DFT results

Crystal & Symmetry & System & Functional & Calculated band gap [eV] \\
\hline
In6P5As & Cm & -2% uniaxial strain along [001] & DFT (PBE) & 0.4 \\